{"compound": "orthorhombic Ti2CrSi6 (titanium chromium silicide)", "space_group": "C222, No. 21", "method": "r2SCAN+rVV10", "remark": "doubtful: it includes the strain energy of another functional's geometry", "enthalpy of formation [eV atom⁻¹]": -0.41}
{"compound": "Pb2ZrTiO6", "space_group": "P4mm", "method": "MACE-MPA-0 (machine-learned potential)", "enthalpy of formation [eV atom⁻¹]": -2.53}
{"compound": "rhombohedral LuGaAl2O6 (lutetium gallium aluminum oxide)", "space_group": "R3, No. 146", "method": "PBE", "enthalpy of formation [eV atom⁻¹]": -2.78}
{"compound": "orthorhombic ordered In0.75Ga0.25Te0.5Se0.5", "space_group": "F222, No. 22", "method": "AM05", "remark": "doubtful: it includes the strain energy of another functional's geometry", "enthalpy of formation [eV atom⁻¹]": -0.27}
{"compound": "tetragonal CdSn3S4 (cadmium tin sulfide)", "space_group": "P4mm, No. 99", "method": "LDA", "enthalpy of formation [eV atom⁻¹]": -0.32}
{"compound": "trigonal TaNbWC3 (tantalum niobium tungsten carbide)", "space_group": "P3m1, No. 156", "method": "PET-OMAD-S (machine-learned potential)", "enthalpy of formation [eV atom⁻¹]": -0.38}
{"compound": "monoclinic ordered Hf0.5Zr0.5GeO4", "space_group": "Cm, No. 8", "method": "r2SCAN", "remark": "doubtful: it includes the strain energy of another functional's geometry", "enthalpy of formation [eV atom⁻¹]": -2.69}
{"compound": "monoclinic Sr4VFe8O17 (strontium vanadium iron oxide)", "space_group": "C2, No. 5", "method": "PBE+U", "enthalpy of formation [eV atom⁻¹]": -2.15}
{"compound": "tetragonal LiLaSn2O6 (lithium lanthanum tin oxide)", "space_group": "I-42m, No. 121", "method": "RPBE", "remark": "doubtful: it includes the strain energy of another functional's geometry", "enthalpy of formation [eV atom⁻¹]": -1.87}
{"compound": "orthorhombic TlI (thallous iodide)", "space_group": "Cmcm, No. 63", "method": "rev-vdW-DF2", "enthalpy of formation [eV atom⁻¹]": -0.86, "measured": "formation enthalpy -124.3 kJ/mol (298 K)"}
{"compound": "InGaMgO4", "space_group": "R3m", "method": "SevenNet-0 (machine-learned potential)", "enthalpy of formation [eV atom⁻¹]": -2.04}
{"compound": "orthorhombic MgLi2SiS4", "space_group": "Pmn2_1, No. 31", "method": "PET-OMat-S (machine-learned potential)", "enthalpy of formation [eV atom⁻¹]": -1.18}